Calculations on a (010) film of CoPt3Ni3 (about 7 Å thick (on the ordered crystal's own axes), with Au for the outermost Pt) with HSEsol yield a density of states within about 0.2 eV of the Fermi energy of 0.315 states/eV per atom, a spin polarization around the Fermi energy of -7.77 % and a maximum local spin moment of 2.382 Bohr magnetons.